Computed values

[PET-OMat-S (machine-learned potential)] ScAgAlSn in Pmmm: formation energy = -0.37 eV per atom
[DFT (PBEsol)] WTaSi2C4 in P3m1: formation energy = 0.11 eV per atom
[DFT (r2SCAN)] MgCu4S3Te2 in R3m: formation energy = -0.29 eV per atom
[PET-MAD-S 1.6+D3(BJ) (machine-learned potential)] SrN3I in P2_1/m: formation energy = -0.85 eV per atom
[DFT (PBEsol)] Hg3S2Se in P-4m2: formation energy = -0.20 eV per atom
[MACE-MPA-0 (machine-learned potential)] SrAu2Ge2 in I4/mmm: formation energy = -0.44 eV per atom
[DFT (r2SCAN)] Ca2MgRh2 in Immm: formation energy = -0.42 eV per atom
[AM05] Fe2Zn2Ge in P-3m1 (remark: doubtful: it includes the strain energy of another functional's geometry): formation energy = 0.03 eV per atom